r2SCAN+rVV10 predicts that CaTlSCl (R3m) has a volume of 27.5 Å³ per atom.
AM05 predicts that KTlSn2Br6 (R3) (remark: doubtful: it includes the strain energy of another functional's geometry) has a formation energy of -1.02 eV per atom.
hybrid DFT (HSE06) predicts that ferroelectric LiNbO3 (R3c) has a calculated band gap of 5.12 eV. When LiNbO3 (R3c) is measured, the band gap is 4.0 eV (approximate).
DFT (PBEsol) predicts that Al5P2As3 (R3m) has a transverse speed of sound in a polycrystal of 3.617 km/s and an elastic Debye temperature of 428.7 K.
WC gives LiZnSbO4 (I-4) a calculated smallest direct gap of 2.045 eV.
r2SCAN+SOC gives Lu2In (P6_3/mmc) a density of states within about 0.2 eV of the Fermi level of 1.022 states/eV per atom.
HSEsol gives Sc2HfGa (P4/mmm) a lowest optical phonon at the zone centre (negative if imaginary) of 104.3 cm⁻¹.
DFT (PBEsol) predicts that Ga2AlP2As (I-4m2) has a bulk modulus of 81 GPa.